When orthorhombic NiCo₇ (space group Pmm2, orthorhombic) is calculated with LDA, the computed band gap Eg is 0.0 eV.
When TiSi6C7 (space group R3m) (-1.5% uniaxial strain along [0001]) is calculated with rSCAN, the harmonic mean of the directional hole effective masses is 2.612 mₑ.